Computed values

| crystal | symmetry | theory | computed band gap [eV] |
|---|---|---|---|
| cubic cesium tin sulfide Cs₄SnS₄ | P4̄3m | DFT-LDA | 2.31 |
| trigonal ScGe₂SbSe₅ | P3m1 | PBE0 | 1.61 |